According to DFT (PBEsol), a neutral chlorine vacancy in orthorhombic NaO$_{4}$Cl (36-atom cell) has a computed max. energy gap near E$_{F}$ of 2.270 eV and a computed energy of the lowest unoccupied state relative to the highest occupied state of 0.381 eV.